When InRhVO6 (P-1) is calculated with r2SCAN meta-GGA (remark: the magnetic order is undecided), the magnetic moment per atom is 0.07 μ_B/atom.